Calculated properties

compound & space group & theory & lowest optical phonon at the zone centre (negative if imaginary) [cm⁻¹] \\
\hline
Sr2SiN2Cl2 & C2/m & r2SCAN+rVV10 & 92.45 \\
orthorhombic Mn3Fe5 intermetallic & Cmm2, orthorhombic & PET-OMat-S (machine-learned potential) & 39.74 \\